Computed values

- stepwise complex formation equilibrium [RhCl3(H2O)3] + Cl⁻ ⇌ [RhCl4(H2O)2]⁻ + H2O in aqueous medium: ωB97M-V/SMD//B3LYP-D4 with 12 explicit outer waters plus a DLPNO-CCSD(T) correction found without them (remark: the same calculation in ωB97M-V/SMD missed its lab check; the method's mean absolute error on like measurements is 2.3 log units) log10 of the binding constant at 25 °C -0.5
- displacement of H$_{2}$O from [In(C$_{3}$H$_{4}$N$_{2}$)$_{2}$(H$_{2}$O)$_{4}$]³⁺ by C$_{3}$H$_{4}$N$_{2}$ to form [In(C$_{3}$H$_{4}$N$_{2}$)$_{3}$(H$_{2}$O)$_{3}$]³⁺ in aqueous solution, ligand, in any protonation state: imidazole: PBE0-D3(BJ)/SMD//B3LYP-D4 with no outer waters (remark: the same calculation in ωB97M-V/SMD missed its lab check; the method's mean absolute error on like measurements is 10.0 log units) log10 of the binding constant at 25 °C 5.8
- coordination of the H$_{2}$PO$_{4}$⁻ anion to [Cd(H$_{2}$PO$_{4}$)(H$_{2}$O)$_{5}$]⁺ in water to yield neutral [Cd(H$_{2}$PO$_{4}$)$_{2}$(H$_{2}$O)$_{4}$] and release one H$_{2}$O, ligand, in any protonation state: phosphate: ωB97M-V/SMD//B3LYP-D4 with 12 explicit outer waters (remark: this method missed its lab check; the method's mean absolute error on like measurements is 2.5 log units) log10 of the binding constant at 25 °C 0.1, standard Gibbs energy of reaction at 25 °C -0.6 kJ/mol
- equilibrium between [Ti(H$_{2}$O)$_{6}$]³⁺ + C$_{6}$H$_{5}$O$_{7}$³⁻ and [Ti(C$_{6}$H$_{6}$O$_{7}$)(OH)(H$_{2}$O)$_{2}$] + 3 H$_{2}$O in water, ligand, in any protonation state: citrate: ωB97M-V/SMD//B3LYP-D4 with no outer waters (remark: this method missed its lab check; the method's mean absolute error on like measurements is 9.3 log units) log10 of the binding constant at 25 °C 33.8, standard Gibbs energy of reaction at 25 °C -193.1 kJ/mol
- [Pb(H$_{2}$O)$_{6}$]²⁺(aq) + Br⁻(aq) ⇌ [PbBr(H$_{2}$O)$_{4}$]⁺(aq) + 2 H$_{2}$O: PBE0-D3(BJ)/SMD//B3LYP-D4 with no outer waters (remark: the same calculation in ωB97M-V/SMD missed its lab check; the method's mean absolute error on like measurements is 10.0 log units) log10 of the binding constant at 25 °C 8.9
- displacement of H$_{2}$O from [Ir(H$_{2}$O)$_{6}$]³⁺ by C$_{2}$H$_{3}$N$_{3}$ to form [Ir(C$_{2}$H$_{3}$N$_{3}$)(H$_{2}$O)$_{5}$]³⁺ in aqueous solution, ligand, in any protonation state: 1,2,4-triazole: ωB97M-V/SMD//B3LYP-D4 with no outer waters (remark: this method missed its lab check; the method's mean absolute error on like measurements is 9.3 log units) log10 of the binding constant at 25 °C 11.1, standard Gibbs energy of reaction at 25 °C -63.4 kJ/mol
- aqueous complexation reaction [Fe(H$_{2}$O)$_{6}$]³⁺ + C$_{6}$H$_{8}$N$_{3}$O$_{2}$⁻ = [Fe(C$_{6}$H$_{9}$N$_{3}$O$_{2}$)(OH)(H$_{2}$O)$_{3}$]²⁺ + 2 H$_{2}$O, ligand, in any protonation state: L-histidinate: r2SCAN-D4/SMD//B3LYP-D4 with 12 explicit outer waters (remark: the same calculation in ωB97M-V/SMD missed its lab check; the method's mean absolute error on like measurements is 2.9 log units) log10 of the binding constant at 25 °C 13.4
- aqueous complexation reaction [Fe(H$_{2}$O)$_{6}$]³⁺ + C$_{9}$H$_{6}$NO⁻ = [Fe(C$_{9}$H$_{6}$NO)(H$_{2}$O)$_{4}$]²⁺ + 2 H$_{2}$O, ligand, in any protonation state: 8-hydroxyquinolinate: ωB97M-V/C-PCM//B3LYP-D4 with no outer waters (remark: the same calculation in ωB97M-V/SMD missed its lab check; a ligand is largely a radical, so the oxidation state is only formal) log10 of the binding constant at 25 °C 42.3